Calculated properties

When an O atom (bonded to 1 In and 3 Zn; 3.50 Å from the defect) at interstitial H (charge +1; as a hydroxyl; nearest metals Zn at 2.2 Å, Zn at 2.4 Å, Zn at 2.6 Å, Zn at 2.7 Å and In at 2.8 Å) in non-crystalline In-Zn oxide of metal composition In:Zn = 1:5 is calculated with LAK on r2SCAN geometries (remark: such values missed their lab check; a learned potential made the glass), the oxygen-17 quadrupolar coupling C_Q is 1.10 MHz.

We ran HSE06 on r2SCAN geometries on an O atom (bonded to 4 In; to 5 In without the defect; 3.26 Å from the defect) at an O vacancy (charge 0; the missing O was bonded to 3 In and 2 Zn; nearest metals In at 1.5 Å, In at 2.3 Å, In at 2.4 Å, Zn at 2.4 Å and Zn at 2.5 Å) in a-InGaZnO (In:Ga:Zn = 4:1:1) (remark: such values missed their lab check; a learned potential made the glass) and found that its oxygen-17 quadrupolar coupling C_Q is -2.52 MHz.

We ran r2SCAN on an O atom (bonded to 3 Ga; 3.00 Å from the defect) at an O vacancy holding two H (charge +2; as one H on metal and a hydroxyl; the missing O was bonded to 3 Ga; nearest metals Ga at 1.8 Å, Ga at 2.1 Å, Ga at 2.1 Å, Ga at 3.1 Å and Ga at 3.6 Å) in non-crystalline In-Ga oxide of metal composition In:Ga = 1:5 (remark: such values missed their lab check; a learned potential made the glass) and found that its oxygen-17 quadrupolar coupling C_Q is 2.42 MHz and its quadrupole asymmetry parameter η is 0.31.

When an O atom (bonded to 1 In and 2 Ga at 1.84 to 2.21 Å) in amorphous In-Ga-Zn oxide (In:Ga:Zn = 3:2:1) (defect-free, quenched sample 6) is calculated with HSE06 on r2SCAN geometries (remark: such values missed their lab check; a learned potential made the glass), the oxygen-17 quadrupolar coupling C_Q is -5.30 MHz.

When an O atom (bonded to 1 In, 2 Ga and 1 Zn at 1.93 to 2.16 Å) in a-InGaZnO (In:Ga:Zn = 1:3:2) (defect-free, quenched sample 6) is calculated with HSE06 on r2SCAN geometries (remark: such values missed their lab check; a learned potential made the glass), the oxygen-17 quadrupolar coupling C_Q is -2.55 MHz.

When an O atom (bonded to 1 In and 3 Zn; 2.75 Å from the defect) at an O vacancy (charge 0; the missing O was bonded to 1 Ga and 3 Zn; nearest metals Ga at 1.6 Å, Zn at 1.6 Å, Zn at 2.1 Å, Zn at 2.4 Å and Ga at 3.4 Å) in a-InGaZnO (In:Ga:Zn = 1:3:6) is calculated with r2SCAN (remark: such values missed their lab check; a learned potential made the glass), the oxygen-17 quadrupolar coupling C_Q is 2.83 MHz and the quadrupole asymmetry parameter η is 0.62.

We ran LAK on r2SCAN geometries on an O atom (bonded to 3 In and 1 Zn; to 2 In and 1 Zn without the defect; 2.72 Å from the defect) at an O vacancy (charge +2; the missing O was bonded to 3 In; nearest metals In at 2.3 Å, In at 2.4 Å, In at 2.5 Å, Zn at 3.2 Å and In at 3.4 Å) in a-InGaZnO (In:Ga:Zn = 2:1:2) (remark: such values missed their lab check; a learned potential made the glass; includes a lasting rearrangement of the glass) and found that its oxygen-17 quadrupolar coupling C_Q is 2.94 MHz.

When an O atom (bonded to 3 Ga; 2.65 Å from the defect) at interstitial H (charge -1; as H on metal; nearest metals Ga at 1.6 Å, Ga at 2.0 Å, Ga at 2.5 Å, Ga at 3.1 Å and Zn at 3.4 Å) in non-crystalline Ga-Zn oxide of metal composition Ga:Zn = 2:1 is calculated with r2SCAN (remark: such values missed their lab check; a learned potential made the glass; usually not the lowest form at this charge), the oxygen-17 quadrupolar coupling C_Q is 5.73 MHz and the quadrupole asymmetry parameter η is 0.26.